With PBEsol (partly with r2SCAN force constants) + T-matrix and Boltzmann transport, we obtain for a zinc atom occupying a germanium lattice site in zinc-blende Ge0.5Si0.5 (ordered structure, -2 charge state, defect concentration 1×10²⁰ cm⁻³, electron-phonon scattering neglected) (remark: the same calculation in r2SCAN missed its lab check on dopants that give free carriers; the real, disordered material conducts heat much less well) an average phonon-defect scattering rate at 0.5 THz of 0.0084 ns⁻¹, an average phonon-defect scattering rate at 1 THz of 0.14 ns⁻¹, an average phonon-defect scattering rate at 1.5 THz of 0.82 ns⁻¹, an average phonon-defect scattering rate at 2 THz of 7.6 ns⁻¹, an average phonon-defect scattering rate at 3 THz of 42 ns⁻¹ and an average phonon-defect scattering rate at 4 THz of 38 ns⁻¹. Calculations on interstitial phosphorus in 4H-SiC (space group #186) (4H polytype, +1 charge state, defect concentration 1×10²⁰ cm⁻³, free-carrier scattering neglected) with HSE06 (partly with r2SCAN force constants) + T-matrix and Boltzmann transport (remark: the same calculation in r2SCAN missed its lab check on dopants that give free carriers; the defect's scattering is probably a little low; from a small supercell, whose images affect the defect strongly) yield an average phonon-defect scattering rate at 2 THz of 1.1 ns⁻¹, an average phonon-defect scattering rate at 3 THz of 8.6 ns⁻¹, an average phonon-defect scattering rate at 4 THz of 55 ns⁻¹, an average phonon-defect scattering rate at 6 THz of 240 ns⁻¹, an average phonon-defect scattering rate at 8 THz of 190 ns⁻¹ and an average phonon-defect scattering rate at 12 THz of 140 ns⁻¹. Calculations on a ruthenium substitutional in cubic diamond (C) (charge q = 0, n_def = 1×10²⁰ cm⁻³) with r2SCAN + T-matrix and Boltzmann transport (remark: this method missed its lab check) yield an average phonon-defect scattering rate at 4 THz of 6.2 ns⁻¹, an average phonon-defect scattering rate at 6 THz of 570 ns⁻¹, an average phonon-defect scattering rate at 8 THz of 160 ns⁻¹, an average phonon-defect scattering rate at 12 THz of 51 ns⁻¹, an average phonon-defect scattering rate at 16 THz of 93 ns⁻¹ and an average phonon-defect scattering rate at 24 THz of 110 ns⁻¹. Calculations on a silicon atom occupying a zinc lattice site in zinc oxide (ZnO) (q = +2, n_def = 1 × 10²⁰ cm⁻³, no scattering by free carriers) with PBEsol (partly with r2SCAN force constants) + T-matrix and Boltzmann transport (remark: the same calculation in r2SCAN missed its lab check on dopants that give free carriers; the defect's scattering is probably a little low) yield an average phonon-defect scattering rate at 1.5 THz of 1.8 ns⁻¹, an average phonon-defect scattering rate at 2 THz of 6.2 ns⁻¹, an average phonon-defect scattering rate at 3 THz of 63 ns⁻¹ and an average phonon-defect scattering rate at 4 THz of 78 ns⁻¹. With r2SCAN + T-matrix and Boltzmann transport, we obtain for a vanadium atom occupying an aluminum lattice site in sapphire (Al2O3) (defect charge -1, spin moment 3 μB, concentration 1·10²⁰ cm⁻³, neglecting scattering by free electrons and holes) (remark: this method missed its lab check on dopants that give free carriers; the defect's scattering is probably a little low; leaves out scattering by the defect's spin or reorientation) an average phonon-defect scattering rate at 2 THz of 0.24 ns⁻¹, an average phonon-defect scattering rate at 3 THz of 1.4 ns⁻¹, an average phonon-defect scattering rate at 4 THz of 5.3 ns⁻¹, an average phonon-defect scattering rate at 6 THz of 55 ns⁻¹, an average phonon-defect scattering rate at 8 THz of 91 ns⁻¹ and an average phonon-defect scattering rate at 12 THz of 100 ns⁻¹. With HSE06 (partly with r2SCAN force constants) + T-matrix and Boltzmann transport, we obtain for Li on Ge's site in diamond-cubic Ge (space group Fd-3m) (charge -3, Li relaxed off the site, like an interstitial beside a vacancy, no free-carrier scattering, 1e20 defects/cm³) (remark: the same calculation in r2SCAN missed its lab check on dopants that give free carriers; rough, as its electronic state depends on the k-points; rough, as an atom is too loosely held to be harmonic) an average phonon-defect scattering rate at 0.5 THz of 0.28 ns⁻¹, an average phonon-defect scattering rate at 1 THz of 5.4 ns⁻¹, an average phonon-defect scattering rate at 1.5 THz of 89 ns⁻¹, an average phonon-defect scattering rate at 2 THz of 120 ns⁻¹, an average phonon-defect scattering rate at 3 THz of 120 ns⁻¹ and an average phonon-defect scattering rate at 4 THz of 100 ns⁻¹. With PBEsol (partly with r2SCAN force constants) + T-matrix and Boltzmann transport, we obtain for interstitial fluorine in gallium nitride (GaN) (q = -1, n_def = 1 × 10²⁰ cm⁻³, no scattering by free carriers) (remark: the same calculation in r2SCAN missed its lab check on dopants that give free carriers; the defect's scattering is probably a little low) an average phonon-defect scattering rate at 1 THz of 0.063 ns⁻¹, an average phonon-defect scattering rate at 1.5 THz of 0.31 ns⁻¹, an average phonon-defect scattering rate at 2 THz of 0.97 ns⁻¹, an average phonon-defect scattering rate at 3 THz of 4.7 ns⁻¹, an average phonon-defect scattering rate at 4 THz of 18 ns⁻¹ and an average phonon-defect scattering rate at 6 THz of 30 ns⁻¹. Calculations on a carbon atom occupying a boron lattice site in B1 N1 (space group #216) (q = +1, n_def = 1 × 10²⁰ cm⁻³, no scattering by free carriers) with PBEsol (partly with r2SCAN force constants) + T-matrix and Boltzmann transport (remark: the same calculation in r2SCAN missed its lab check on dopants that give free carriers; the defect's scattering is probably a little low) yield an average phonon-defect scattering rate at 3 THz of 0.0033 ns⁻¹, an average phonon-defect scattering rate at 4 THz of 0.012 ns⁻¹, an average phonon-defect scattering rate at 6 THz of 0.074 ns⁻¹, an average phonon-defect scattering rate at 8 THz of 0.26 ns⁻¹, an average phonon-defect scattering rate at 12 THz of 1.7 ns⁻¹ and an average phonon-defect scattering rate at 16 THz of 7.0 ns⁻¹. Calculations on interstitial hydrogen in m-HfO2 (q = -1, n_def = 1 × 10²⁰ cm⁻³, no scattering by free carriers) with HSE06 (partly with r2SCAN force constants) + T-matrix and Boltzmann transport (remark: the same calculation in r2SCAN missed its lab check on dopants that give free carriers; the defect's scattering is probably a little low; the host's anharmonic force constants fit less well than usual) yield an average phonon-defect scattering rate at 1.5 THz of 2.9 ns⁻¹, an average phonon-defect scattering rate at 2 THz of 22 ns⁻¹, an average phonon-defect scattering rate at 3 THz of 38 ns⁻¹, an average phonon-defect scattering rate at 4 THz of 42 ns⁻¹, an average phonon-defect scattering rate at 6 THz of 59 ns⁻¹ and an average phonon-defect scattering rate at 8 THz of 83 ns⁻¹. With r2SCAN + T-matrix and Boltzmann transport, we obtain for a fluorine atom occupying an arsenic lattice site in cubic BAs (space group #216) (q = -1, spin 1/2, with off-center relaxation of F, defects at 1×10²⁶ m⁻³, phonon-electron scattering omitted) (remark: this method missed its lab check on dopants that give free carriers; leaves out scattering by the defect's spin or reorientation) an average phonon-defect scattering rate at 1.5 THz of 1.1 ns⁻¹, an average phonon-defect scattering rate at 2 THz of 3.7 ns⁻¹, an average phonon-defect scattering rate at 3 THz of 29 ns⁻¹, an average phonon-defect scattering rate at 4 THz of 140 ns⁻¹, an average phonon-defect scattering rate at 6 THz of 93 ns⁻¹ and an average phonon-defect scattering rate at 8 THz of 84 ns⁻¹. With HSE06 (partly with r2SCAN force constants) + T-matrix and Boltzmann transport, we obtain for a hafnium atom occupying an indium lattice site in zinc indium gallium oxide (ZnInGaO4) (space group #160) (ordered structure, +1 charge state, defect concentration 1×10²⁰ cm⁻³, electron-phonon scattering neglected) (remark: the same calculation in r2SCAN missed its lab check on dopants that give free carriers; the defect's scattering is probably a little low; the real, disordered material conducts heat much less well) an average phonon-defect scattering rate at 0.5 THz of 0.0077 ns⁻¹, an average phonon-defect scattering rate at 1 THz of 0.15 ns⁻¹, an average phonon-defect scattering rate at 1.5 THz of 28 ns⁻¹, an average phonon-defect scattering rate at 2 THz of 2.4 ns⁻¹, an average phonon-defect scattering rate at 3 THz of 49 ns⁻¹ and an average phonon-defect scattering rate at 4 THz of 52 ns⁻¹. With r2SCAN + T-matrix and Boltzmann transport, we obtain for C on Al's site in zinc-blende AlAs (space group F-43m) (neutral, 1 unpaired electron, 1e20 defects/cm³) (remark: this method missed its lab check; leaves out scattering by the defect's spin or reorientation; the change in the bonds probably reaches beyond the atoms calculated) an average phonon-defect scattering rate at 0.5 THz of 0.019 ns⁻¹, an average phonon-defect scattering rate at 1 THz of 0.32 ns⁻¹, an average phonon-defect scattering rate at 1.5 THz of 1.8 ns⁻¹, an average phonon-defect scattering rate at 2 THz of 7.3 ns⁻¹, an average phonon-defect scattering rate at 3 THz of 33 ns⁻¹ and an average phonon-defect scattering rate at 4 THz of 24 ns⁻¹. With PBEsol (partly with r2SCAN force constants) + T-matrix and Boltzmann transport, we obtain for P on O's site in MgO (space group Fm-3m) (neutral, 1 unpaired electron, 1e20 defects/cm³) (remark: the same calculation in r2SCAN missed its lab check; leaves out scattering by the defect's spin or reorientation; the change in the bonds probably reaches beyond the atoms calculated; sensitive to a small gap between the defect's levels) an average phonon-defect scattering rate at 2 THz of 3.9 ns⁻¹, an average phonon-defect scattering rate at 3 THz of 32 ns⁻¹, an average phonon-defect scattering rate at 4 THz of 160 ns⁻¹, an average phonon-defect scattering rate at 6 THz of 320 ns⁻¹, an average phonon-defect scattering rate at 8 THz of 200 ns⁻¹ and an average phonon-defect scattering rate at 12 THz of 250 ns⁻¹. Calculations on interstitial H in zinc-blende InP (space group F-43m) (charge -1, no free-carrier scattering, 1e20 defects/cm³) with r2SCAN + T-matrix and Boltzmann transport (remark: this method missed its lab check on dopants that give free carriers; the defect's scattering is probably a little low; rough, as an atom is too loosely held to be harmonic) yield an average phonon-defect scattering rate at 0.5 THz of 2.5 ns⁻¹, an average phonon-defect scattering rate at 1 THz of 100 ns⁻¹, an average phonon-defect scattering rate at 1.5 THz of 24 ns⁻¹, an average phonon-defect scattering rate at 2 THz of 48 ns⁻¹ and an average phonon-defect scattering rate at 3 THz of 30 ns⁻¹. With PBEsol (partly with r2SCAN force constants) + T-matrix and Boltzmann transport, we obtain for interstitial iron in aluminum nitride (AlN) (q = +2, n_def = 1 × 10²⁰ cm⁻³, no scattering by free carriers) (remark: the same calculation in r2SCAN missed its lab check on dopants that give free carriers; the defect's scattering is probably a little low) an average phonon-defect scattering rate at 2 THz of 0.88 ns⁻¹, an average phonon-defect scattering rate at 3 THz of 4.8 ns⁻¹, an average phonon-defect scattering rate at 4 THz of 16 ns⁻¹, an average phonon-defect scattering rate at 6 THz of 83 ns⁻¹, an average phonon-defect scattering rate at 8 THz of 120 ns⁻¹ and an average phonon-defect scattering rate at 12 THz of 150 ns⁻¹. With HSE06 (partly with r2SCAN force constants) + T-matrix and Boltzmann transport, we obtain for Fe on Ga's site in zinc-blende GaAs (space group F-43m) (neutral, 5 unpaired electrons, 1e20 defects/cm³) (remark: the same calculation in r2SCAN missed its lab check; leaves out scattering by the defect's spin or reorientation; the change in the bonds probably reaches beyond the atoms calculated) an average phonon-defect scattering rate at 0.5 THz of 0.019 ns⁻¹, an average phonon-defect scattering rate at 1 THz of 0.35 ns⁻¹, an average phonon-defect scattering rate at 1.5 THz of 2.3 ns⁻¹, an average phonon-defect scattering rate at 2 THz of 14 ns⁻¹, an average phonon-defect scattering rate at 3 THz of 16 ns⁻¹ and an average phonon-defect scattering rate at 4 THz of 2.8 ns⁻¹. With HSE06 (partly with r2SCAN force constants) + T-matrix and Boltzmann transport, we obtain for a tantalum atom occupying a gallium lattice site in alpha-Ga2O3 (q = +2, n_def = 1 × 10²⁰ cm⁻³, no scattering by free carriers) (remark: the same calculation in r2SCAN missed its lab check on dopants that give free carriers; the defect's scattering is probably a little low) an average phonon-defect scattering rate at 1.5 THz of 2.7 ns⁻¹, an average phonon-defect scattering rate at 2 THz of 15 ns⁻¹, an average phonon-defect scattering rate at 3 THz of 180 ns⁻¹, an average phonon-defect scattering rate at 4 THz of 100 ns⁻¹, an average phonon-defect scattering rate at 6 THz of 99 ns⁻¹ and an average phonon-defect scattering rate at 8 THz of 150 ns⁻¹. Calculations on a vacancy on Zr's site in monoclinic ZrO2 (space group P21/c) (charge -4, no free-carrier scattering, 1e20 defects/cm³) with r2SCAN + T-matrix and Boltzmann transport (remark: this method missed its lab check on dopants that give free carriers; the defect's scattering is probably a little low; the change in the bonds probably reaches beyond the atoms calculated; the host's anharmonic force constants fit less well than usual; a lower structure may have been missed; this charge state may not be the stable one) yield an average phonon-defect scattering rate at 1.5 THz of 27 ns⁻¹, an average phonon-defect scattering rate at 2 THz of 100 ns⁻¹, an average phonon-defect scattering rate at 3 THz of 250 ns⁻¹, an average phonon-defect scattering rate at 4 THz of 200 ns⁻¹, an average phonon-defect scattering rate at 6 THz of 220 ns⁻¹ and an average phonon-defect scattering rate at 8 THz of 220 ns⁻¹. With r2SCAN + T-matrix and Boltzmann transport, we obtain for interstitial lithium in β-Si3N4 (q = +1, n_def = 1 × 10²⁰ cm⁻³, no scattering by free carriers) (remark: this method missed its lab check on dopants that give free carriers; the defect's scattering is probably a little low; this method makes the pure crystal's conductivity far too high; rough, as an atom is too loosely held to be harmonic) an average phonon-defect scattering rate at 2 THz of 0.12 ns⁻¹, an average phonon-defect scattering rate at 3 THz of 26 ns⁻¹, an average phonon-defect scattering rate at 4 THz of 2.7 ns⁻¹, an average phonon-defect scattering rate at 6 THz of 5.6 ns⁻¹, an average phonon-defect scattering rate at 8 THz of 54 ns⁻¹ and an average phonon-defect scattering rate at 12 THz of 9.3 ns⁻¹. With r2SCAN + T-matrix and Boltzmann transport, we obtain for Si on As's site in zinc-blende InAs (space group F-43m) (charge -1, no free-carrier scattering, 1e20 defects/cm³) (remark: this method missed its lab check on dopants that give free carriers; the defect's scattering is probably a little low; the host's gap nearly or wholly closes in this functional) an average phonon-defect scattering rate at 0.5 THz of 0.015 ns⁻¹, an average phonon-defect scattering rate at 1 THz of 0.42 ns⁻¹, an average phonon-defect scattering rate at 1.5 THz of 14 ns⁻¹ and an average phonon-defect scattering rate at 2 THz of 11 ns⁻¹. With r2SCAN + T-matrix and Boltzmann transport, we obtain for a tungsten atom occupying an aluminum lattice site in zinc-blende AlP (defect charge +1, spin moment 2 μB, concentration 1·10²⁰ cm⁻³, neglecting scattering by free electrons and holes) (remark: this method missed its lab check on dopants that give free carriers; the defect's scattering is probably a little low; leaves out scattering by the defect's spin or reorientation) an average phonon-defect scattering rate at 1 THz of 1.6 ns⁻¹, an average phonon-defect scattering rate at 1.5 THz of 14 ns⁻¹, an average phonon-defect scattering rate at 2 THz of 150 ns⁻¹, an average phonon-defect scattering rate at 3 THz of 150 ns⁻¹, an average phonon-defect scattering rate at 4 THz of 86 ns⁻¹ and an average phonon-defect scattering rate at 6 THz of 80 ns⁻¹. Calculations on H on P's site in zinc-blende BP (space group F-43m) (neutral, H relaxed off the site, 1e20 defects/cm³) with HSE06 (partly with r2SCAN force constants) + T-matrix and Boltzmann transport (remark: the same calculation in r2SCAN missed its lab check; from a small supercell, whose images affect the defect strongly) yield an average phonon-defect scattering rate at 1.5 THz of 0.25 ns⁻¹, an average phonon-defect scattering rate at 2 THz of 0.81 ns⁻¹, an average phonon-defect scattering rate at 3 THz of 4.7 ns⁻¹, an average phonon-defect scattering rate at 4 THz of 19 ns⁻¹, an average phonon-defect scattering rate at 6 THz of 160 ns⁻¹ and an average phonon-defect scattering rate at 8 THz of 160 ns⁻¹. Calculations on a copper substitutional in Si (q = -1, n_def = 1 × 10²⁰ cm⁻³, no scattering by free carriers) with r2SCAN + T-matrix and Boltzmann transport (remark: this method missed its lab check on dopants that give free carriers; rough, as its electronic state depends on the k-points; sensitive to a small gap between the defect's levels) yield an average phonon-defect scattering rate at 1 THz of 1.4 ns⁻¹, an average phonon-defect scattering rate at 1.5 THz of 12 ns⁻¹, an average phonon-defect scattering rate at 2 THz of 110 ns⁻¹, an average phonon-defect scattering rate at 3 THz of 280 ns⁻¹, an average phonon-defect scattering rate at 4 THz of 160 ns⁻¹ and an average phonon-defect scattering rate at 6 THz of 110 ns⁻¹.